DFT results

According to LDA, B2PbSe4 [#97] has an average volume per atom of 20.9 A^3/atom. According to HISS, AuCaScTe3(001) [#11] (film thickness 9.6 Å) (remark: doubtful: it includes the strain energy of another functional's geometry) has a specific surface energy of 0.19 J m⁻². At the HSE level, P2PrRu2 [#139] (remark: doubtful: the cell isn't fully relaxed) shows a D(E) averaged from about 0.4 eV below to about 0.4 eV above E_F of 0.281 states/eV per atom, a degree of spin polarisation around E_F of 1.72 % and a largest local spin magnetic moment μ_spin of 2.022 μB. At the HSE level, a V_Mg⁰ center (13-fold site) in Au2Mg4Zn [#166] (vs. pure elements, 28 atoms/cell) (remark: doubtful: it includes the strain energy of another functional's geometry) shows a formation energy E_f of 1.19 eV. At the HSE level, Ruddlesden-Popper Sr2HfO4 [I4/mmm] shows a calculated band gap E_g of 5.25 eV. According to r²SCAN, a Cu_Ni center in Ni6ScSi6 [#162] (1/18 substitution) has a substitution energy E_sub of 0.91 eV. At the r²SCAN level, a V_As⁰ center (3-fold site) in AlAs2B3P2 [#156] (cell size N_atoms = 32) shows a D(E) averaged from about 0.4 eV below to about 0.4 eV above E_F of 0.064 states/eV per atom. At the r²SCAN level, Au2Ag3Zn6 [C2/m] (remark: doubtful) shows a D(E) averaged from about 0.4 eV below to about 0.4 eV above E_F of 0.288 states/eV per atom. According to r²SCAN, Cd3Mg2Te5(100) [#119] (film thickness 4.6 Å) has an E_vac − E_CBM of 3.21 eV. At the HSE level, BaGe2Ni(11-20) [#166] (film thickness 6.1 Å) (remark: doubtful: it includes the strain energy of another functional's geometry) shows a specific surface energy of 0.70 J m⁻². At the HSE level, a V_O⁰ center (next to 2 Ti) in Mg2O7SrTi2 [#44] (cell size N_atoms = 24) shows a calculated widest band gap in the vicinity of the Fermi level of 2.283 eV and a calculated HOMO-LUMO gap of 1.105 eV. At the HSE level, an Ag_Ru center in LaPdRuY [#216] (1/8 substitution) shows a D(E) averaged from about 0.4 eV below to about 0.4 eV above E_F of 0.421 states/eV per atom. According to PET-MAD-S 1.6 (machine-learned potential), CaN6Zr5 [#12] has a Hill shear modulus of 141.2 GPa, a Hill-averaged Young's modulus of 344.6 GPa, a ν_H of 0.220, a speed of sound (longitudinal, polycrystalline) of 7.787 km s⁻¹, a transverse sound velocity v_t of the polycrystalline aggregate of 4.663 km s⁻¹ and an elastic Debye temperature θ_D of 664.2 K. At the HSE level, a V_Al⁰ center in Al3Ge2NiSr3 [#157] (vs. pure elements, 27 atoms/cell) (remark: doubtful: it includes the strain energy of another functional's geometry) shows a formation energy E_f of 1.12 eV. According to SCAN+rVV10, HMg2N [#227] has an electron effective mass of 0.41 m0. According to GGA-PBEsol, a V_Hf⁰ center (10-fold site) in Hf3P [#63] (cell size N_atoms = 24) has a D(E) averaged from about 0.4 eV below to about 0.4 eV above E_F of 0.778 states/eV per atom. According to r²SCAN, a Mn_Ni center in CsCl-type nickel monoaluminide (1/16 substitution) has a D(E) averaged from about 0.4 eV below to about 0.4 eV above E_F of 0.482 states/eV per atom. According to GGA-PBEsol, Al substituting for Ga in In3Ga2Sb5 [Cm] (1 in 6) has a calculated HOMO-LUMO gap of 0.000 eV. At the r²SCAN level, Co2La6Rh(11-20) [#162] (film thickness 10.4 Å) shows a specific surface energy of 0.83 J m⁻². According to HISS, CoIr2Sc3 [#164] has a D(E) averaged from about 0.4 eV below to about 0.4 eV above E_F of 0.268 states/eV per atom, a degree of spin polarisation around E_F of 2.46 % and a largest local spin magnetic moment μ_spin of 1.638 μB. According to PET-OMat-S (machine-learned potential), a neutral Pd vacancy in Mg5PdZn2 [Fmmm] (32-atom cell, from the pure elements) has a formation energy E_f of 1.97 eV. At the TASK level, BrF2NaSn [#11] shows a harmonic mean of the directional hole effective masses of 1.610 m0. According to HSE12, MnNi3Zn2 [#164] has a calculated band gap E_g of 0.00 eV. At the GGA-PBEsol level, Pb4SSeTe2(010) [#8] (film thickness 8.8 Å) shows an avg. NN distance r_NN of 2.861 Å, a slab thickness d between the centres of the outermost atoms of 7.091 Å and a minimum nearest-neighbour distance of 2.734 Å.